Calculated properties

## orthorhombic MgRuZn [Imma]
DFT (PBEsol) results
longitudinal wave speed c_L in a polycrystal: 5.542 km s⁻¹
transverse elastic wave velocity in the polycrystal: 2.947 km s⁻¹
Debye temperature (elastic): 393.1 K

## orthorhombic Au5Mo [Cmmm]
DFT (PBEsol) results
remark: not the ground state
longitudinal wave speed c_L in a polycrystal: 3.532 km s⁻¹
transverse elastic wave velocity in the polycrystal: 1.412 km s⁻¹
Debye temperature (elastic): 185.7 K

## triclinic Co7RhTa4 [P-1]
r2SCAN meta-GGA results
longitudinal wave speed c_L in a polycrystal: 5.429 km s⁻¹
transverse elastic wave velocity in the polycrystal: 2.779 km s⁻¹
Debye temperature (elastic): 396.1 K

## cubic AgCaLaMg [F-43m]
PET-OMat-S (machine-learned potential) results
longitudinal wave speed c_L in a polycrystal: 3.522 km s⁻¹
transverse elastic wave velocity in the polycrystal: 1.862 km s⁻¹
Debye temperature (elastic): 202.3 K

## BaSrPt2Ga2Sn4 [Amm2]
DFT (PBEsol) results
longitudinal wave speed c_L in a polycrystal: 3.639 km s⁻¹
transverse elastic wave velocity in the polycrystal: 1.920 km s⁻¹
Debye temperature (elastic): 221.1 K

## monoclinic S3SeTe2Zn6 [C2]
DFT (PBEsol) results
longitudinal wave speed c_L in a polycrystal: 4.508 km s⁻¹
transverse elastic wave velocity in the polycrystal: 2.391 km s⁻¹
Debye temperature (elastic): 282.0 K

## cubic GeMg6O8 [Fm-3m]
MACE-MPA-0 (machine-learned potential) results
longitudinal wave speed c_L in a polycrystal: 8.284 km s⁻¹
transverse elastic wave velocity in the polycrystal: 5.020 km s⁻¹
Debye temperature (elastic): 761.7 K

## monoclinic CuInPd [C2/m]
DFT (PBEsol) results
longitudinal wave speed c_L in a polycrystal: 4.242 km s⁻¹
transverse elastic wave velocity in the polycrystal: 1.836 km s⁻¹
Debye temperature (elastic): 248.1 K

## BaSrCa2S4 [Cmmm]
DFT (PBEsol) results
longitudinal wave speed c_L in a polycrystal: 5.362 km s⁻¹
transverse elastic wave velocity in the polycrystal: 3.124 km s⁻¹
Debye temperature (elastic): 348.1 K

## cubic NiScYZn [F-43m]
SevenNet-l3i5 (machine-learned potential) results
longitudinal wave speed c_L in a polycrystal: 4.301 km s⁻¹
transverse elastic wave velocity in the polycrystal: 1.900 km s⁻¹
Debye temperature (elastic): 239.0 K

## orthorhombic As2Ga5P2Sb [Imm2]
DFT (PBEsol) results
longitudinal wave speed c_L in a polycrystal: 5.065 km s⁻¹
transverse elastic wave velocity in the polycrystal: 2.933 km s⁻¹
Debye temperature (elastic): 342.4 K

## monoclinic H4La4S2SeTe [C2/m]
HSE12 results
longitudinal wave speed c_L in a polycrystal: 5.005 km s⁻¹
transverse elastic wave velocity in the polycrystal: 3.009 km s⁻¹
Debye temperature (elastic): 368.1 K

## orthorhombic Al2BN2P [Imm2]
DFT (PBEsol) results
longitudinal wave speed c_L in a polycrystal: 10.22 km s⁻¹
transverse elastic wave velocity in the polycrystal: 5.834 km s⁻¹
Debye temperature (elastic): 864.6 K

## orthorhombic HfN3Ti2 [Immm]
DFT (PBEsol) results
longitudinal wave speed c_L in a polycrystal: 7.775 km s⁻¹
transverse elastic wave velocity in the polycrystal: 4.559 km s⁻¹
Debye temperature (elastic): 696.5 K

## monoclinic GaIn2P3Y6 [C2/m]
HSE06 hybrid DFT results
longitudinal wave speed c_L in a polycrystal: 4.821 km s⁻¹
transverse elastic wave velocity in the polycrystal: 2.778 km s⁻¹
Debye temperature (elastic): 311.2 K

## TaVGe2Si2 [C2/m]
DFT (PBEsol) results
longitudinal wave speed c_L in a polycrystal: 6.438 km s⁻¹
transverse elastic wave velocity in the polycrystal: 3.985 km s⁻¹
Debye temperature (elastic): 538.6 K

## Rb2NaAlH6 [Fm-3m]
SevenNet-0 (machine-learned potential) results
longitudinal wave speed c_L in a polycrystal: 3.989 km s⁻¹
transverse elastic wave velocity in the polycrystal: 2.270 km s⁻¹
Debye temperature (elastic): 305.9 K

## orthorhombic Fe3Ni2Ta [Fmm2]
DFT (PBEsol) results
longitudinal wave speed c_L in a polycrystal: 5.260 km s⁻¹
transverse elastic wave velocity in the polycrystal: 2.465 km s⁻¹
Debye temperature (elastic): 358.8 K

## cubic CuOSc3 [Pm-3m]
HSE06 hybrid DFT results
longitudinal wave speed c_L in a polycrystal: 7.058 km s⁻¹
transverse elastic wave velocity in the polycrystal: 4.317 km s⁻¹
Debye temperature (elastic): 559.5 K

## TiMo2Mn [F-43m]
MACE-MPA-0 (machine-learned potential) results
longitudinal wave speed c_L in a polycrystal: 6.226 km s⁻¹
transverse elastic wave velocity in the polycrystal: 3.169 km s⁻¹
Debye temperature (elastic): 431.7 K

## monoclinic Ba2Ga4S3SeTe4 [Pm]
DFT (PBEsol) results
longitudinal wave speed c_L in a polycrystal: 3.205 km s⁻¹
transverse elastic wave velocity in the polycrystal: 1.814 km s⁻¹
Debye temperature (elastic): 192.3 K

## orthorhombic Al3AsP2 [Pmn2_1]
r2SCAN meta-GGA results
longitudinal wave speed c_L in a polycrystal: 7.332 km s⁻¹
transverse elastic wave velocity in the polycrystal: 4.194 km s⁻¹
Debye temperature (elastic): 500.9 K

## cubic Ir2Si [Fm-3m]
PET-OMat-S (machine-learned potential) results
longitudinal wave speed c_L in a polycrystal: 4.489 km s⁻¹
transverse elastic wave velocity in the polycrystal: 1.603 km s⁻¹
Debye temperature (elastic): 219.6 K

## Hf2VRh9 [P-3m1]
DFT (PBEsol) results
longitudinal wave speed c_L in a polycrystal: 5.866 km s⁻¹
transverse elastic wave velocity in the polycrystal: 3.298 km s⁻¹
Debye temperature (elastic): 450.4 K